DFT results

Li5AsS4Br2 in Amm2, #38 | r²SCAN+rVV10 | crystallographic density Dx: 2.74 g/cm3 | energy relative to the most stable decomposition products: 21 meV per atom | cohesive energy Ec: 3.39 eV per atom
MgFe3Cr8O16 in P-4m2, #115 | r²SCAN+U, with HSE06's ε∞ | highest Γ-point phonon frequency including LO–TO splitting: 718 cm^-1